Computed values

Within r²SCAN, RhPdGa [Pnma, orthorhombic] (remark: the crystal is unstable) is found to have a reaction energy for loss of gallium as a solid of 1.39 eV atom⁻¹. Rh₆Ga₃Si [Pmn2₁, orthorhombic] was studied in r²SCAN (remark: the crystal is unstable), where its reaction energy for loss of gallium as a solid equals 1.01 eV atom⁻¹.